Simulation summary

RPBE gives the V_{Hf}^{0} defect in HfTi2N3 [#139] (30 atoms per supercell) a N(E) within ~0.4 eV of EF of 0.342 states/eV per atom.